Simulation summary

Q: What does LAK on r2SCAN geometries give for an In atom (with a share of the trapped electrons; neighbours O at 2.07, 2.22 and 2.28 Å; nearest metal Zn at 3.05 Å; 2.08 Å from the defect) at an O vacancy holding one H (charge -1; as H on metal; the missing O was bonded to 3 In and 1 Zn; nearest metals In at 2.1 Å, In at 2.1 Å, In at 2.4 Å, Zn at 2.4 Å and Zn at 3.0 Å) in amorphous InGaZnO4 (remark: such values missed their lab check, which had only other elements; a learned potential made the glass; it may ionize in a larger cell; metals trap two of the electrons, and in HSE06 such forms are almost never as stable as charge +1)?
A: The ¹¹⁵In quadrupole coupling C_Q (eQV_zz/h) is -369 MHz and the η (EFG) is 0.35.

Q: What does LAK on r2SCAN geometries give for an In atom (bonded to 6 O at 2.09 to 2.59 Å) in a-InZnO (In:Zn = 1:1) (defect-free quenched configuration #5) (remark: such values missed their lab check, which had only other elements; a learned potential made the glass)?
A: The ¹¹⁵In quadrupole coupling C_Q (eQV_zz/h) is -237 MHz.

Q: What does LAK on r2SCAN geometries give for an In atom (bonded to 5 O at 2.02 to 2.36 Å) in a-InZnO (In:Zn = 5:1) (defect-free quenched configuration #4) (remark: such values missed their lab check, which had only other elements; a learned potential made the glass; the sign means little, as η is near 1)?
A: The ¹¹⁵In quadrupole coupling C_Q (eQV_zz/h) is 323 MHz.

Q: What does DFT (r2SCAN) give for an In atom (bonded to 5 O; to 6 O without the defect; 2.75 Å from the defect) at an O vacancy holding two H (charge 0; as two H on metals; the missing O was bonded to 2 In and 2 Zn; nearest metals In at 2.1 Å, Zn at 2.2 Å, Zn at 2.4 Å, In at 2.8 Å and Zn at 3.0 Å) in a-InZnO (In:Zn = 1:2) (remark: such values missed their lab check, which had only other elements; a learned potential made the glass; includes a lasting rearrangement of the glass)?
A: The ¹¹⁵In quadrupole coupling C_Q (eQV_zz/h) is 186 MHz and the η (EFG) is 0.53.

Q: What does r2SCAN with semicore states give for an In atom (bonded to 5 O at 2.07 to 2.18 Å) in a-InGaZnO (In:Ga:Zn = 10:1:1) (defect-free quenched configuration #6) (remark: such values missed their lab check, which had only other elements; a learned potential made the glass)?
A: The ¹¹⁵In quadrupole coupling C_Q (eQV_zz/h) is -138 MHz.

Task: estimate the HSE06 on r2SCAN geometries result for an In atom (bonded to 6 O; 3.23 Å from the defect) at an O vacancy holding two H (charge 0; as two H on metals; the missing O was bonded to 2 In and 1 Ga; nearest metals Ga at 2.0 Å, In at 2.0 Å, In at 2.2 Å, Ga at 3.2 Å and Ga at 3.4 Å) in a-InGaZnO (In:Ga:Zn = 3:2:1) (remark: such values missed their lab check, which had only other elements; a learned potential made the glass).
Answer: ¹¹⁵In quadrupole coupling C_Q (eQV_zz/h) -194 MHz

Task: estimate the LAK on r2SCAN geometries result for an In atom (bonded to 6 O at 2.10 to 2.28 Å) in a-InGaZnO (In:Ga:Zn = 4:1:1) (defect-free quenched configuration #7) (remark: such values missed their lab check, which had only other elements; a learned potential made the glass).
Answer: ¹¹⁵In quadrupole coupling C_Q (eQV_zz/h) -246 MHz

Task: estimate the HSE06 on r2SCAN geometries result for an In atom (bonded to 6 O; to 5 O without the defect; 2.61 Å from the defect) at interstitial H (charge -1; as a hydroxyl; nearest metals Ga at 2.6 Å, In at 2.6 Å, In at 2.6 Å, Ga at 3.1 Å and In at 3.2 Å) in amorphous In-Ga oxide (In:Ga = 1:1) (remark: such values missed their lab check, which had only other elements; a learned potential made the glass; it may ionize in a larger cell; metals trap two of the electrons, and in HSE06 such forms are almost never as stable as charge +1; includes a lasting rearrangement of the glass).
Answer: ¹¹⁵In quadrupole coupling C_Q (eQV_zz/h) 197 MHz

Q: What does DFT (r2SCAN) give for an In atom (with a share of the trapped electrons; neighbours O at 2.17, 2.21 and 2.23 Å; nearest metal Zn at 2.85 Å; 1.56 Å from the defect) at an O vacancy holding one H (charge -1; as H on metal; the missing O was bonded to 1 In and 3 Zn; nearest metals In at 1.6 Å, Zn at 2.0 Å, Zn at 2.0 Å, Zn at 2.2 Å and Zn at 3.1 Å) in a-InGaZnO (In:Ga:Zn = 2:1:3) (remark: such values missed their lab check, which had only other elements; a learned potential made the glass; it may ionize in a larger cell; metals trap two of the electrons, and in HSE06 such forms are almost never as stable as charge +1)?
A: The ¹¹⁵In quadrupole coupling C_Q (eQV_zz/h) is -229 MHz and the η (EFG) is 0.65.

Task: estimate the LAK on r2SCAN geometries result for an In atom (bonded to 5 O; 3.91 Å from the defect) at an O vacancy (charge 0; the missing O was bonded to 2 In and 2 Zn; nearest metals Zn at 1.6 Å, Zn at 1.7 Å, In at 2.0 Å, In at 2.3 Å and Ga at 3.3 Å) in a-InGaZnO (In:Ga:Zn = 5:1:3) (remark: such values missed their lab check, which had only other elements; a learned potential made the glass; the structure isn't a minimum in HSE06).
Answer: ¹¹⁵In quadrupole coupling C_Q (eQV_zz/h) 236 MHz

Q: What does LAK on r2SCAN geometries give for an In atom (bonded to 6 O at 2.12 to 2.31 Å) in a-InGaZnO (In:Ga:Zn = 2:3:1) (defect-free quenched configuration #4) (remark: such values missed their lab check, which had only other elements; a learned potential made the glass; the sign means little, as η is near 1)?
A: The ¹¹⁵In quadrupole coupling C_Q (eQV_zz/h) is -132 MHz.

Q: What does HSE06 on r2SCAN geometries give for an In atom (neighbours O at 2.13, 2.13, 2.16, 2.20 and 2.31 Å; H at 2.02 Å; nearest metal Ga at 3.02 Å; 2.02 Å from the defect) at an O vacancy holding one H (charge -1; as H on metal; the missing O was bonded to 4 In; nearest metals In at 2.2 Å, In at 2.3 Å, In at 2.5 Å, In at 2.6 Å and Ga at 3.5 Å) in a-InGaZnO (In:Ga:Zn = 3:1:1) (remark: such values missed their lab check, which had only other elements; a learned potential made the glass; it may ionize in a larger cell; metals trap two of the electrons, and in HSE06 such forms are almost never as stable as charge +1)?
A: The ¹¹⁵In quadrupole coupling C_Q (eQV_zz/h) is 162 MHz and the η (EFG) is 0.26.